r2SCAN+rVV10 gives a shorted capacitor of tetragonal (P4mm) BaTiO3 (001) between Ir(001) electrodes (16 cation planes thick, ending in TiO2 below and BaO above, fcc Ir strained to fit the film, abrupt single-domain model, polarized toward the top interface, at the interface that the polarization points toward) (remark: not checked against measurements) an areal density of contacts from the film's Ba to the electrode's Ir of 31.8 per nm², a shortest length of contacts from the film's Ba to the electrode's Ir of 3.26 Å and a mean length of contacts from the film's Ba to the electrode's Ir of 4.07 Å.